Relaxed structures from a DFT study of As substituting for Si at the metastable form of the coincidence interface of Si-terminated NiSi2(111) with N-terminated TiN(111)

They can include metastable forms and reference structures, such as a clean host or a free molecule. Learned potentials proposed many of the starting structures, and made any amorphous part.

A slab (AsN48Ni36Si71Ti36), relaxed in r2SCAN with the first 45 atoms held:
192
Lattice="9.52 3.2978 0 -7.616 6.5957 0 0 0 37.06" pbc="T T F"
Ti 0.23 1.734 12.432
Ti 2.212 3.739 12.417
Ti -0.53 4.455 12.404
Ti -3.425 4.989 12.533
Ti -6.394 5.539 12.548
Ti -2.58 2.3 12.554
Ti 7.956 2.834 12.62
Ti 5.018 3.283 12.619
Ti 4.136 5.991 12.556
Ti 1.374 6.605 12.563
Ti -1.523 7.114 12.591
Ti -4.482 7.619 12.559
N 1.815 2.122 13.595
N -0.968 2.896 13.588
N 1.079 4.915 13.586
N 6.617 3.94 13.657
N -1.768 5.422 13.721
N 0.097 7.712 13.653
N -2.883 8.163 13.653
N 0.018 0.171 13.757
N -3.869 3.402 13.806
N 3.673 4.339 13.753
N -4.79 5.954 13.805
N 2.978 7.175 13.816
Si -5.063 4.414 14.689
Si 0.92 1.249 14.901
Si -1.271 4.122 14.89
Si 2.285 4.577 14.89
Si 6.45 4.294 15.331
Si 0.495 7.688 15.328
Si -3.096 7.839 15.33
Ni -3.22 3.271 15.869
Ni -4.995 6.576 15.873
Ni 2.54 6.683 15.871
Ni 0.652 3.313 16.087
Ni 8.339 3.252 16.106
Ni 4.474 3.402 16.109
Ni -1.339 6.583 16.13
Si -1.232 2.18 16.622
Si 2.574 2.246 16.631
Si 0.606 5.511 16.635
Si 6.363 2.216 16.683
Si -3.17 5.428 16.709
Si 4.391 5.565 16.71
Si 2.633 8.836 16.715
N 0.004 0.007 6.516
N 4.776 1.659 6.526
N 1.918 2.204 6.501
N -0.951 2.757 6.5
N -3.806 3.308 6.519
N 6.666 3.854 6.528
N 3.822 4.407 6.516
N 0.963 4.966 6.5
N -1.897 5.514 6.512
N -4.75 6.053 6.518
N 2.866 7.162 6.52
N 0.007 7.716 6.527
Ti 1.592 0.561 7.322
Ti -1.262 1.108 7.331
Ti 3.501 2.761 7.33
Ti 0.643 3.31 7.298
Ti -2.212 3.861 7.318
Ti -5.069 4.409 7.335
Ti 5.408 4.957 7.342
Ti 2.549 5.506 7.322
Ti -0.311 6.06 7.326
Ti -3.167 6.612 7.337
Ti 1.592 8.252 7.342
Ti 6.355 2.21 7.362
N 0.315 1.654 8.839
N 2.24 3.852 8.838
N -0.625 4.42 8.835
N -2.549 2.211 8.867
N 7.933 2.769 8.886
N 5.084 3.298 8.885
N -3.481 4.96 8.879
N -6.343 5.509 8.883
N 4.133 6.053 8.883
N 1.289 6.622 8.866
N -1.567 7.162 8.881
N -4.426 7.69 8.865
Ti 0.003 0.01 10.014
Ti 1.913 2.192 9.978
Ti -0.959 2.765 9.973
Ti -3.813 3.312 10.035
Ti 3.82 4.407 10.013
Ti 0.976 4.97 9.973
Ti -1.896 5.514 9.998
Ti -4.752 6.046 10.036
Ti 2.873 7.166 10.043
Ti 6.653 3.863 10.066
Ti 0.024 7.722 10.062
Ti -2.845 8.24 10.06
N 1.581 0.55 11.249
N 0.642 3.308 11.178
N -2.216 3.877 11.239
N 2.562 5.499 11.249
N 6.355 2.213 11.346
N 3.509 2.708 11.268
N -5.07 4.408 11.297
N 8.212 4.427 11.269
N 5.385 4.946 11.3
N -0.27 6.092 11.259
N -3.146 6.6 11.29
N 1.592 8.277 11.3
Si -3.193 3.3 18.177
Si -5.03 6.578 18.181
Si 2.566 6.651 18.179
Si 0.657 3.313 18.301
Si 8.324 3.32 18.314
Si 4.428 3.361 18.316
Si -1.273 6.565 18.331
Ni -1.29 2.23 19.029
Ni 2.569 2.163 19.029
Ni 6.363 2.222 19.011
Ni 0.689 5.544 19.031
Ni -3.177 5.469 19.081
Ni 4.434 5.554 19.082
Ni 2.596 8.812 19.088
Si 0.642 1.126 19.796
Si -1.235 4.419 19.792
Si 2.553 4.393 19.784
Si 6.345 4.425 19.797
Si -3.146 7.688 19.803
Si 0.662 7.727 19.803
Si -5.062 4.417 19.863
Si -1.26 2.221 21.361
Si 2.574 2.182 21.358
Si 6.365 2.226 21.354
Si -3.163 5.497 21.386
Si 0.672 5.528 21.355
Si 4.455 5.533 21.386
Si 2.567 8.808 21.394
Ni 0.646 1.12 22.134
Ni -1.226 4.43 22.12
Ni 2.561 4.377 22.106
Ni 6.358 4.422 22.133
Ni -3.128 7.697 22.137
Ni 0.636 7.726 22.143
Ni -5.066 4.422 22.202
Si -3.136 3.33 22.909
Si 0.652 3.312 22.914
Si 4.469 3.299 22.915
Si 8.261 3.326 22.925
Si -5.049 6.634 22.935
Si 2.537 6.59 22.88
Si -1.243 6.609 22.962
Si 0.656 1.115 24.49
Si -5.067 4.438 24.511
Si -1.242 4.427 24.474
Si 2.559 4.377 24.451
Si 6.375 4.425 24.476
Si -3.121 7.712 24.494
Si 0.628 7.723 24.491
Ni -3.136 3.349 25.2
Ni 0.65 3.304 25.229
Ni 4.486 3.312 25.223
Ni 8.266 3.332 25.243
Ni 2.512 6.569 25.151
Ni -5.032 6.658 25.244
Ni -1.241 6.6 25.308
Si 4.454 5.536 25.932
Si 2.571 8.792 25.928
Si -1.285 2.218 26.051
Si 2.591 2.236 26.084
Si 6.394 2.226 26.093
Si -3.175 5.539 26.122
Si 0.645 5.488 26.101
Si 0.612 3.205 27.522
Si 2.474 6.525 27.529
Si -3.179 3.375 27.578
Si 4.516 3.36 27.61
Si 8.349 3.35 27.73
Si -1.267 6.596 27.716
Si -5.105 6.741 27.725
Ni 4.432 5.606 28.128
Ni 2.62 8.654 28.098
Ni -1.381 2.283 28.316
Ni 6.411 2.227 28.372
Ni 2.647 2.384 28.366
Ni 0.644 5.425 28.428
Ni -3.225 5.544 28.428
Ni 0.648 1.048 28.916
Si -1.344 4.43 29.138
Si -3.145 7.775 29.103
Si 6.26 4.48 29.163
Si 0.742 7.718 29.153
Si 2.686 4.538 29.291
Si -5.063 4.386 29.357
Si 0.669 3.08 29.992
As 2.514 8.945 30.432
Si 4.512 5.526 30.555

A slab (AsN48Ni36Si71Ti36), relaxed in r2SCAN with the first 45 atoms held:
192
Lattice="9.52 3.2978 0 -7.616 6.5957 0 0 0 37.06" pbc="T T F"
Ti 0.23 1.734 12.432
Ti 2.212 3.739 12.417
Ti -0.53 4.455 12.404
Ti -3.425 4.989 12.533
Ti -6.394 5.539 12.548
Ti -2.58 2.3 12.554
Ti 7.956 2.834 12.62
Ti 5.018 3.283 12.619
Ti 4.136 5.991 12.556
Ti 1.374 6.605 12.563
Ti -1.523 7.114 12.591
Ti -4.482 7.619 12.559
N 1.815 2.122 13.595
N -0.968 2.896 13.588
N 1.079 4.915 13.586
N 6.617 3.94 13.657
N -1.768 5.422 13.721
N 0.097 7.712 13.653
N -2.883 8.163 13.653
N 0.018 0.171 13.757
N -3.869 3.402 13.806
N 3.673 4.339 13.753
N -4.79 5.954 13.805
N 2.978 7.175 13.816
Si -5.063 4.414 14.689
Si 0.92 1.249 14.901
Si -1.271 4.122 14.89
Si 2.285 4.577 14.89
Si 6.45 4.294 15.331
Si 0.495 7.688 15.328
Si -3.096 7.839 15.33
Ni -3.22 3.271 15.869
Ni -4.995 6.576 15.873
Ni 2.54 6.683 15.871
Ni 0.652 3.313 16.087
Ni 8.339 3.252 16.106
Ni 4.474 3.402 16.109
Ni -1.339 6.583 16.13
Si -1.232 2.18 16.622
Si 2.574 2.246 16.631
Si 0.606 5.511 16.635
Si 6.363 2.216 16.683
Si -3.17 5.428 16.709
Si 4.391 5.565 16.71
Si 2.633 8.836 16.715
N 0.004 0.007 6.516
N 4.776 1.659 6.526
N 1.918 2.204 6.501
N -0.951 2.757 6.5
N -3.806 3.308 6.518
N 6.666 3.854 6.527
N 3.822 4.407 6.515
N 0.964 4.966 6.5
N -1.897 5.514 6.512
N -4.75 6.053 6.518
N 2.866 7.162 6.52
N 0.007 7.715 6.526
Ti 1.592 0.561 7.322
Ti -1.262 1.108 7.331
Ti 3.501 2.761 7.33
Ti 0.643 3.31 7.297
Ti -2.212 3.861 7.318
Ti -5.069 4.409 7.335
Ti 5.408 4.957 7.342
Ti 2.549 5.506 7.322
Ti -0.31 6.059 7.326
Ti -3.167 6.612 7.337
Ti 1.592 8.252 7.342
Ti 6.355 2.21 7.362
N 0.315 1.654 8.839
N 2.24 3.852 8.838
N -0.624 4.42 8.835
N -2.549 2.211 8.867
N 7.933 2.768 8.886
N 5.084 3.298 8.885
N -3.481 4.96 8.879
N -6.343 5.509 8.883
N 4.133 6.053 8.883
N 1.289 6.622 8.866
N -1.567 7.162 8.881
N -4.426 7.69 8.865
Ti 0.004 0.01 10.014
Ti 1.913 2.192 9.978
Ti -0.959 2.765 9.973
Ti -3.813 3.312 10.035
Ti 3.82 4.407 10.013
Ti 0.976 4.97 9.973
Ti -1.896 5.514 9.998
Ti -4.752 6.046 10.035
Ti 2.873 7.166 10.043
Ti 6.653 3.863 10.066
Ti 0.024 7.722 10.062
Ti -2.845 8.24 10.06
N 1.581 0.55 11.249
N 0.642 3.308 11.178
N -2.216 3.877 11.239
N 2.562 5.499 11.249
N 6.355 2.213 11.346
N 3.509 2.708 11.268
N -5.07 4.408 11.297
N 8.212 4.427 11.269
N 5.385 4.946 11.3
N -0.269 6.092 11.259
N -3.146 6.6 11.29
N 1.592 8.277 11.301
Si -3.192 3.298 18.177
Si -5.031 6.576 18.179
Si 2.565 6.65 18.178
Si 0.657 3.312 18.301
Si 8.325 3.319 18.313
Si 4.429 3.359 18.317
Si -1.274 6.563 18.331
Ni -1.289 2.229 19.029
Ni 2.569 2.16 19.029
Ni 6.365 2.221 19.012
Ni 0.689 5.544 19.03
Ni -3.18 5.465 19.08
Ni 4.434 5.554 19.082
Ni 2.596 8.81 19.09
Si 0.642 1.123 19.796
Si -1.235 4.418 19.79
Si 2.552 4.391 19.782
Si 6.345 4.424 19.797
Si -3.146 7.684 19.802
Si 0.663 7.725 19.808
Si -5.063 4.415 19.868
Si -1.261 2.221 21.359
Si 2.574 2.178 21.357
Si 6.367 2.223 21.356
Si -3.166 5.493 21.385
Si 0.672 5.528 21.354
Si 4.453 5.531 21.387
Si 2.568 8.806 21.396
Ni 0.643 1.118 22.137
Ni -1.226 4.432 22.114
Ni 2.559 4.374 22.102
Ni 6.356 4.422 22.133
Ni -3.126 7.691 22.137
Ni -5.069 4.418 22.212
Ni 0.64 7.724 22.153
Si -3.135 3.329 22.909
Si 0.649 3.313 22.911
Si 4.467 3.295 22.909
Si 8.259 3.325 22.927
Si -5.05 6.633 22.935
Si 2.536 6.582 22.883
Si -1.242 6.607 22.967
Si 2.559 4.368 24.447
Si 0.649 1.115 24.488
Si -5.065 4.435 24.521
Si -1.247 4.423 24.465
Si 6.375 4.422 24.474
Si -3.121 7.705 24.492
Si 0.629 7.72 24.501
Ni 2.516 6.554 25.145
Ni -3.125 3.349 25.204
Ni 0.647 3.296 25.227
Ni 4.483 3.296 25.215
Ni -5.031 6.665 25.249
Ni 8.254 3.334 25.256
Ni -1.245 6.598 25.321
Si 4.496 5.511 25.917
Si 2.57 8.822 25.9
Si -1.288 2.213 26.066
Si 2.584 2.236 26.087
Si 6.382 2.221 26.096
Si -3.18 5.539 26.126
Si 0.6 5.46 26.097
Si 0.593 3.216 27.518
Si 4.498 3.346 27.598
Si -3.203 3.384 27.583
As 2.43 6.491 27.573
Si -1.276 6.6 27.738
Si -5.133 6.737 27.735
Si 8.324 3.347 27.763
Ni 4.443 5.574 28.143
Ni 2.585 8.651 28.096
Ni -1.403 2.287 28.333
Ni 6.382 2.231 28.378
Ni 2.624 2.386 28.37
Ni -3.25 5.555 28.434
Ni 0.579 5.385 28.491
Ni 0.631 1.053 28.899
Si -3.17 7.782 29.106
Si -1.404 4.429 29.167
Si 6.248 4.47 29.17
Si 0.661 7.762 29.288
Si -5.052 4.423 29.44
Si 2.671 4.473 29.407
Si 0.613 3.088 29.982
Si 2.51 9.065 30.35
Si 4.504 5.533 30.57

A slab (AsN48Ni36Si71Ti36), relaxed in r2SCAN with the first 45 atoms held:
192
Lattice="9.52 3.2978 0 -7.616 6.5957 0 0 0 37.06" pbc="T T F"
Ti 0.23 1.734 12.432
Ti 2.212 3.739 12.417
Ti -0.53 4.455 12.404
Ti -3.425 4.989 12.533
Ti -6.394 5.539 12.548
Ti -2.58 2.3 12.554
Ti 7.956 2.834 12.62
Ti 5.018 3.283 12.619
Ti 4.136 5.991 12.556
Ti 1.374 6.605 12.563
Ti -1.523 7.114 12.591
Ti -4.482 7.619 12.559
N 1.815 2.122 13.595
N -0.968 2.896 13.588
N 1.079 4.915 13.586
N 6.617 3.94 13.657
N -1.768 5.422 13.721
N 0.097 7.712 13.653
N -2.883 8.163 13.653
N 0.018 0.171 13.757
N -3.869 3.402 13.806
N 3.673 4.339 13.753
N -4.79 5.954 13.805
N 2.978 7.175 13.816
Si -5.063 4.414 14.689
Si 0.92 1.249 14.901
Si -1.271 4.122 14.89
Si 2.285 4.577 14.89
Si 6.45 4.294 15.331
Si 0.495 7.688 15.328
Si -3.096 7.839 15.33
Ni -3.22 3.271 15.869
Ni -4.995 6.576 15.873
Ni 2.54 6.683 15.871
Ni 0.652 3.313 16.087
Ni 8.339 3.252 16.106
Ni 4.474 3.402 16.109
Ni -1.339 6.583 16.13
Si -1.232 2.18 16.622
Si 2.574 2.246 16.631
Si 0.606 5.511 16.635
Si 6.363 2.216 16.683
Si -3.17 5.428 16.709
Si 4.391 5.565 16.71
Si 2.633 8.836 16.715
N 0.004 0.007 6.516
N 4.776 1.659 6.526
N 1.918 2.204 6.501
N -0.951 2.757 6.5
N -3.806 3.308 6.519
N 6.666 3.854 6.528
N 3.822 4.407 6.515
N 0.964 4.966 6.5
N -1.897 5.514 6.512
N -4.75 6.053 6.518
N 2.866 7.162 6.52
N 0.007 7.715 6.527
Ti 1.592 0.561 7.322
Ti -1.262 1.108 7.331
Ti 3.501 2.761 7.33
Ti 0.643 3.31 7.297
Ti -2.212 3.861 7.318
Ti -5.069 4.409 7.335
Ti 5.408 4.957 7.342
Ti 2.549 5.506 7.322
Ti -0.311 6.059 7.326
Ti -3.167 6.612 7.337
Ti 1.592 8.252 7.342
Ti 6.355 2.21 7.362
N 0.315 1.654 8.839
N 2.24 3.852 8.838
N -0.624 4.42 8.835
N -2.549 2.211 8.867
N 7.933 2.769 8.885
N 5.084 3.298 8.885
N -3.481 4.96 8.879
N -6.343 5.509 8.883
N 4.133 6.053 8.883
N 1.288 6.622 8.866
N -1.567 7.162 8.881
N -4.426 7.69 8.865
Ti 0.004 0.01 10.014
Ti 1.913 2.192 9.978
Ti -0.959 2.765 9.973
Ti -3.813 3.313 10.035
Ti 3.82 4.407 10.012
Ti 0.976 4.97 9.973
Ti -1.896 5.514 9.998
Ti -4.752 6.046 10.036
Ti 2.873 7.166 10.043
Ti 6.653 3.863 10.066
Ti 0.024 7.722 10.062
Ti -2.845 8.239 10.06
N 1.581 0.55 11.249
N 0.642 3.308 11.178
N -2.216 3.877 11.238
N 2.562 5.499 11.249
N 6.355 2.213 11.345
N 3.509 2.709 11.267
N -5.07 4.407 11.297
N 8.212 4.426 11.269
N 5.385 4.946 11.3
N -0.27 6.092 11.258
N -3.146 6.6 11.29
N 1.592 8.277 11.3
Si -3.192 3.299 18.177
Si -5.031 6.578 18.181
Si 2.561 6.647 18.18
Si 0.656 3.308 18.3
Si 8.324 3.318 18.314
Si 4.429 3.355 18.316
Si -1.275 6.56 18.331
Ni -1.29 2.228 19.031
Ni 2.568 2.162 19.034
Ni 6.367 2.218 19.018
Ni 0.684 5.533 19.037
Ni -3.18 5.467 19.084
Ni 4.435 5.549 19.069
Ni 2.595 8.809 19.086
Si 0.641 1.123 19.795
Si -1.241 4.414 19.797
Si 2.556 4.393 19.785
Si 6.344 4.425 19.795
Si -3.147 7.686 19.806
Si 0.666 7.717 19.804
Si -5.066 4.409 19.856
Si -1.262 2.219 21.363
Si 2.57 2.187 21.363
Si 6.372 2.215 21.361
Si -3.174 5.494 21.388
Si 0.664 5.508 21.363
Si 4.456 5.526 21.373
Si 2.565 8.8 21.391
Ni 0.642 1.117 22.136
Ni -1.251 4.421 22.132
Ni 2.57 4.385 22.107
Ni 6.358 4.422 22.127
Ni -3.131 7.7 22.142
Ni 0.65 7.697 22.141
Ni -5.075 4.403 22.188
Si -3.16 3.319 22.927
Si 0.652 3.323 22.895
Si 4.474 3.304 22.92
Si 8.252 3.303 22.893
Si -5.049 6.612 22.904
Si 2.546 6.581 22.923
Si -1.246 6.604 22.957
Si 0.645 1.112 24.48
Si -5.08 4.403 24.505
Si -1.265 4.424 24.494
Si 2.567 4.39 24.464
Si 6.363 4.424 24.477
Si -3.129 7.706 24.496
Si 0.639 7.68 24.496
Ni -3.185 3.334 25.236
Ni 0.651 3.333 25.186
Ni 4.492 3.316 25.228
Ni 8.243 3.288 25.184
Ni -5.039 6.613 25.191
Ni 2.537 6.556 25.229
Ni -1.252 6.6 25.293
Si -1.258 2.207 25.915
Si 2.557 2.219 25.939
Si 2.553 8.797 25.907
Si 6.378 2.212 26.114
Si -3.175 5.523 26.119
Si 0.64 5.484 26.126
Si 4.456 5.503 26.09
Si 0.64 3.305 27.638
Si 4.481 3.317 27.626
Si -5.069 6.593 27.639
Si 2.545 6.581 27.639
Si -3.182 3.312 27.655
Si 8.262 3.308 27.662
Si -1.249 6.593 27.729
Ni -1.276 2.221 28.09
Ni 2.575 2.217 28.118
Ni 2.547 8.773 28.083
Ni 6.355 2.213 28.408
Ni -3.173 5.495 28.414
Ni 0.656 5.49 28.423
Ni 4.447 5.499 28.382
Si -1.242 4.303 29.214
Si 2.541 4.324 29.172
Si 6.436 4.443 29.205
Si -5.143 4.459 29.209
Si -3.244 7.732 29.166
Si 0.72 7.76 29.199
Ni 0.651 1.109 29.345
Si -1.169 2.131 30.407
Si 2.545 8.918 30.402
As 2.474 2.171 30.505

A slab (N48Ni36Si72Ti36), relaxed in r2SCAN with the first 45 atoms held:
192
Lattice="9.52 3.2978 0 -7.616 6.5957 0 0 0 37.06" pbc="T T F"
Ti 0.23 1.734 12.432
Ti 2.212 3.739 12.417
Ti -0.53 4.455 12.404
Ti -3.425 4.989 12.533
Ti -6.394 5.539 12.548
Ti -2.58 2.3 12.554
Ti 7.956 2.834 12.62
Ti 5.018 3.283 12.619
Ti 4.136 5.991 12.556
Ti 1.374 6.605 12.563
Ti -1.523 7.114 12.591
Ti -4.482 7.619 12.559
N 1.815 2.122 13.595
N -0.968 2.896 13.588
N 1.079 4.915 13.586
N 6.617 3.94 13.657
N -1.768 5.422 13.721
N 0.097 7.712 13.653
N -2.883 8.163 13.653
N 0.018 0.171 13.757
N -3.869 3.402 13.806
N 3.673 4.339 13.753
N -4.79 5.954 13.805
N 2.978 7.175 13.816
Si -5.063 4.414 14.689
Si 0.92 1.249 14.901
Si -1.271 4.122 14.89
Si 2.285 4.577 14.89
Si 6.45 4.294 15.331
Si 0.495 7.688 15.328
Si -3.096 7.839 15.33
Ni -3.22 3.271 15.869
Ni -4.995 6.576 15.873
Ni 2.54 6.683 15.871
Ni 0.652 3.313 16.087
Ni 8.339 3.252 16.106
Ni 4.474 3.402 16.109
Ni -1.339 6.583 16.13
Si -1.232 2.18 16.622
Si 2.574 2.246 16.631
Si 0.606 5.511 16.635
Si 6.363 2.216 16.683
Si -3.17 5.428 16.709
Si 4.391 5.565 16.71
Si 2.633 8.836 16.715
N 0.004 0.007 6.516
N 4.776 1.659 6.525
N 1.918 2.204 6.501
N -0.951 2.757 6.5
N -3.806 3.308 6.518
N 6.666 3.854 6.527
N 3.822 4.407 6.515
N 0.963 4.966 6.5
N -1.897 5.514 6.511
N -4.75 6.053 6.518
N 2.866 7.162 6.52
N 0.007 7.716 6.526
Ti 1.592 0.562 7.322
Ti -1.262 1.108 7.33
Ti 3.501 2.761 7.329
Ti 0.643 3.31 7.297
Ti -2.212 3.862 7.318
Ti -5.069 4.409 7.334
Ti 5.407 4.958 7.341
Ti 2.549 5.506 7.322
Ti -0.311 6.06 7.326
Ti -3.167 6.612 7.337
Ti 1.592 8.253 7.342
Ti 6.355 2.21 7.361
N 0.315 1.655 8.838
N 2.24 3.852 8.838
N -0.625 4.42 8.835
N -2.549 2.211 8.867
N 7.933 2.769 8.885
N 5.084 3.298 8.885
N -3.481 4.961 8.878
N -6.343 5.509 8.883
N 4.133 6.053 8.883
N 1.288 6.622 8.866
N -1.567 7.162 8.881
N -4.426 7.69 8.865
Ti 0.004 0.01 10.014
Ti 1.913 2.192 9.978
Ti -0.959 2.765 9.973
Ti -3.813 3.313 10.035
Ti 3.82 4.407 10.012
Ti 0.976 4.97 9.973
Ti -1.896 5.514 9.998
Ti -4.752 6.047 10.036
Ti 2.873 7.167 10.043
Ti 6.653 3.864 10.066
Ti 0.024 7.722 10.062
Ti -2.845 8.24 10.059
N 1.581 0.55 11.248
N 0.642 3.308 11.178
N -2.215 3.877 11.238
N 2.562 5.499 11.249
N 6.355 2.213 11.345
N 3.509 2.709 11.267
N -5.07 4.408 11.297
N 8.212 4.426 11.269
N 5.385 4.946 11.3
N -0.27 6.092 11.258
N -3.146 6.6 11.29
N 1.592 8.277 11.3
Si -3.192 3.3 18.177
Si -5.032 6.579 18.18
Si 2.56 6.647 18.18
Si 0.657 3.309 18.3
Si 8.323 3.318 18.314
Si 4.429 3.355 18.316
Si -1.275 6.56 18.332
Ni -1.289 2.229 19.031
Ni 2.569 2.163 19.036
Ni 6.367 2.218 19.021
Ni 0.684 5.532 19.039
Ni -3.182 5.469 19.085
Ni 4.434 5.549 19.068
Ni 2.594 8.809 19.087
Si 0.642 1.123 19.796
Si -1.242 4.415 19.797
Si 2.556 4.394 19.787
Si 6.344 4.426 19.793
Si -3.147 7.687 19.808
Si 0.666 7.716 19.807
Si -5.066 4.407 19.857
Si -1.261 2.222 21.363
Si 2.571 2.187 21.366
Si 6.373 2.215 21.364
Si -3.177 5.496 21.389
Si 0.663 5.508 21.365
Si 4.456 5.525 21.372
Si 2.564 8.799 21.393
Ni 0.643 1.118 22.136
Ni -1.254 4.425 22.132
Ni 2.57 4.386 22.111
Ni 6.359 4.424 22.122
Ni -3.13 7.703 22.148
Ni 0.649 7.694 22.147
Ni -5.076 4.4 22.189
Si -3.16 3.319 22.929
Si 0.65 3.325 22.892
Si 4.477 3.309 22.921
Si 8.252 3.304 22.892
Si -5.049 6.61 22.902
Si 2.547 6.581 22.931
Si -1.246 6.606 22.964
Si 0.649 1.115 24.481
Si -5.077 4.401 24.509
Si -1.266 4.431 24.498
Si 2.57 4.394 24.471
Si 6.366 4.428 24.475
Si -3.128 7.712 24.503
Si 0.641 7.681 24.503
Ni -3.179 3.335 25.237
Ni 0.647 3.341 25.179
Ni 4.499 3.325 25.229
Ni 8.245 3.292 25.177
Ni -5.037 6.608 25.186
Ni 2.541 6.559 25.238
Ni -1.252 6.606 25.3
Si -1.251 2.208 25.915
Si 2.555 2.221 25.916
Si 2.555 8.804 25.908
Si 6.38 2.216 26.118
Si -3.173 5.524 26.121
Si 0.641 5.489 26.13
Si 4.46 5.509 26.098
Si 0.654 3.308 27.649
Si 8.264 3.31 27.643
Si -3.174 3.319 27.658
Si 4.481 3.321 27.651
Si -5.066 6.607 27.653
Si 2.552 6.577 27.658
Si -1.252 6.604 27.75
Ni -1.268 2.222 28.089
Ni 2.58 2.223 28.089
Ni 2.548 8.778 28.081
Ni 6.365 2.222 28.411
Ni -3.172 5.501 28.413
Ni 0.659 5.497 28.423
Ni 4.46 5.507 28.389
Si -1.238 4.306 29.213
Si 2.543 4.314 29.215
Si 6.454 4.447 29.211
Si -5.141 4.464 29.21
Si -3.253 7.743 29.207
Si 0.728 7.773 29.207
Ni 0.655 1.11 29.342
Si -1.144 2.142 30.41
Si 2.446 2.151 30.413
Si 2.56 8.932 30.404
